Computed values

CaGeF4 (space group Amm2) was studied in GGA-PBEsol, where its computed band-gap energy equals 3.81 eV. Sn$_3$Ge$_2$SiN$_8$ (space group R3m) (pressurized to 1.5 GPa) was studied in HSE06, where its atomic volume equals 11.0 Å³ per atom.